{"compound": "BrIO2U2", "space_group": "P4mm", "method": "r2SCAN+rVV10", "crystal density [g/cm3]": 8.72}
{"compound": "BaF8Sn2V", "space_group": "P-1", "method": "r2SCAN+U", "spacing between the uppermost valence band and the next one of like spin [eV]": 0.00, "energy spacing ΔE between the α- and β-spin valence-band tops [eV]": 1.60}
{"compound": "In6IrSb2", "space_group": "P-62m", "method": "r2SCAN+rVV10", "Ir–In nearest-neighbor distance [Å]": 2.81, "In–Sb nearest-neighbor distance [Å]": 3.02}
{"compound": "PdRh2Ta", "space_group": "P4/mmm", "method": "r2SCAN meta-GGA", "density of states at the Fermi energy including spin-orbit interaction [per eV per atom]": 0.81}
{"compound": "pyrochlore Cd2O7Ru2", "method": "r2SCAN meta-GGA", "conduction-band effective mass [m_e]": 1.40}
{"compound": "Cu2GdLaO2Se2", "space_group": "P4mm", "method": "r2SCAN meta-GGA", "conduction-band effective mass [m_e]": 0.37}
{"compound": "AgBiCr2O8", "space_group": "P-3m1", "method": "HSE06 hybrid DFT", "calculated energy band gap [eV]": 2.98}
{"compound": "C16H12O2S", "space_group": "P-1", "method": "r2SCAN+rVV10", "V/N [A^3/atom]": 9.7}